DFT results

When orthorhombic Ti$_3$Ir$_2$NiGaSi$_2$ (space group Amm2) is calculated with DFT (r2SCAN), the average distance d$_{avg}$ from Si to the 12 nearest atoms is 2.724 Å.